r²SCAN predicts that NbCo6Al5 in Cmmm, No. 65 has a DOS within ~0.4 eV of EF of 0.409 states/eV per atom, a spin polarization around the Fermi energy of 44.52 % and a highest spin magnetic moment among all atomic sites of 0.648 Bohr magnetons. HLE17 predicts that CrPt12Zn3 in P4/mmm has a DOS within ~0.4 eV of EF of 0.868 states/eV per atom, a spin polarization around the Fermi energy of 10.63 % and a highest spin magnetic moment among all atomic sites of 3.879 Bohr magnetons. r²SCAN predicts that KAgBa2Sb2 in P-6m2, No. 187 has a DOS within ~0.4 eV of EF of 0.221 states/eV per atom. r²SCAN predicts that CO2 in Fm-3m has a DOS within ~0.4 eV of EF of 0.624 states/eV per atom. LDA predicts that ZrI2 in R-3, No. 148 has a DOS within ~0.4 eV of EF of 0.663 states/eV per atom. BEEF-vdW gives Zr6B3N2 in C2/m, No. 12 a DOS within ~0.4 eV of EF of 0.443 states/eV per atom. PBEsol gives LuCu6S8 in Fm-3m, No. 225 a DOS within ~0.4 eV of EF of 0.344 states/eV per atom, a Hill shear modulus of 14.62 GPa, an E_VRH of 41.14 GPa, an elastic stiffness constant C11 of 99.20 GPa, an elastic stiffness constant C12 of 61.48 GPa and an elastic stiffness constant C44 of 12.31 GPa. TASK predicts that Cu4ZnCdAl2Te8 in Amm2 has a DOS within ~0.4 eV of EF of 0.469 states/eV per atom. MS-PBEl predicts that ZrScTi2V2Ru2 in P-4m2, No. 115 has a DOS within ~0.4 eV of EF of 0.602 states/eV per atom and a highest spin magnetic moment among all atomic sites of 2.244 Bohr magnetons. r²SCAN gives Gd9ZnGa2 in Cmmm, No. 65 a DOS within ~0.4 eV of EF of 0.763 states/eV per atom, a spin polarization around the Fermi energy of 26.80 %, a Hill shear modulus of 26.03 GPa, an E_VRH of 65.91 GPa, a highest spin magnetic moment among all atomic sites of 8.077 Bohr magnetons and a Hill-averaged Poisson ratio of 0.266. mTASK predicts that KRuO3 in Pm-3m, No. 221 has a DOS within ~0.4 eV of EF of 0.672 states/eV per atom. OFR2 gives Ti6PdSn in P3, No. 143 (remark: doubtful: the average over energy may be far from the value at the Fermi level itself, and can even change the other way) a DOS within ~0.4 eV of EF of 1.155 states/eV per atom.